Simulation summary

With r2SCAN, we obtain for monoclinic alumina (space group P2$_{1}$/m) an effective electron mass in the b direction of 0.44 m_e, an effective mass m$_{n}$* for electrons 5° away from the a axis of 0.48 m_e and an electron mass 5° off the ab-plane normal of 0.64 m_e.
Calculations on Rb2MgPo2 (space group Ibam) with r2SCAN+rVV10 yield an electron effective mass along the c axis of 0.19 m_e, an electron effective mass along the a axis of 0.21 m_e and an effective electron mass in the b direction of 0.21 m_e.
Calculations on orthorhombic indium(I) bromide (space group Cmcm) with r2SCAN+rVV10 yield an electron effective mass along the c axis of 0.15 m_e, an electron effective mass along the a axis of 0.30 m_e and an effective electron mass in the b direction of 0.39 m_e.
With r2SCAN+rVV10, we obtain for C14H22O8P2S2 (space group P-1) an electron effective mass along the a axis of 5.5 m_e and an electron mass 3° off the ab-plane normal of 23 m_e.
With r2SCAN+rVV10, we obtain for NaLa6OsI12 (space group R-3) a m$_{n}$* parallel to the (001) plane of 25 m_e.
Calculations on rhombohedral Li$_{3}$PuS$_{3}$ (space group R$\bar{3}$) with r2SCAN yield a m$_{n}$* parallel to the (001) plane of 9.4 m_e and an electron effective mass along the c axis of 38 m_e.
Calculations on trigonal Nb$_{3}$TeI$_{4}$Cl$_{3}$ (space group P3m1) with r2SCAN+rVV10 yield a m$_{n}$* parallel to the (001) plane of 3.6 m_e and an electron effective mass along the c axis of 1.4 m_e.
Calculations on rhombohedral Ni$_{2}$PdTiO$_{6}$ (space group R3) with r2SCAN+U yield a m$_{n}$* parallel to the (001) plane of 2.5 m_e and an electron effective mass along the c axis of 1.0 m_e.
Calculations on triclinic C$_{10}$H$_{5}$FN$_{2}$ (space group P$\bar{1}$) with r2SCAN+rVV10 yield an electron effective mass at 12° from the c axis of 1.8 m_e, a conduction-band effective mass at 15° to the b direction of 3.3 m_e and an electron effective mass at 13° from the normal to the bc plane of 5.5 m_e.
Calculations on triclinic C$_{14}$H$_{10}$N$_{2}$O$_{6}$V (space group P$\bar{1}$) with r2SCAN+rVV10 yield an electron effective mass at 10° from [1$\bar{1}$0] of 5.2 m_e, an electron effective mass at 22° from [11$\bar{1}$] of 7.9 m_e and an electron effective mass at 5° from [111] of 48 m_e.
With r2SCAN, we obtain for tetragonal V$_{4}$Co$_{5}$As$_{5}$ (space group I$\bar{4}$) a m$_{n}$* parallel to the (001) plane of 1.8 m_e and an electron effective mass along the c axis of 0.74 m_e.
With r2SCAN, we obtain for rhombohedral Na$_{3}$AgNp$_{3}$S$_{8}$ (space group R$\bar{3}$m) a m$_{n}$* parallel to the (001) plane of 11 m_e and an electron effective mass along the c axis of 33 m_e.
Calculations on tetragonal NaLi$_{2}$Cl$_{3}$ (space group I4/mmm) with r2SCAN yield a m$_{n}$* parallel to the (001) plane of 0.45 m_e and an electron effective mass along the c axis of 0.47 m_e.
Calculations on V2O5 (space group Pnma) with r2SCAN+rVV10 yield an effective electron mass in the b direction of 1.4 m_e, an electron effective mass along the c axis of 16 m_e and an electron effective mass along the a axis of 27 m_e.
With r2SCAN, we obtain for trigonal K$_{4}$Zr$_{5}$O$_{12}$ (space group P$\bar{3}$m1) a m$_{n}$* parallel to the (001) plane of 1.7 m_e and an electron effective mass along the c axis of 2.4 m_e.
Calculations on orthorhombic potassium calcium chloride (space group Cmcm) with r2SCAN+rVV10 yield an electron effective mass along the a axis of 0.52 m_e, an effective electron mass in the b direction of 1.0 m_e and an electron effective mass along the c axis of 2.0 m_e.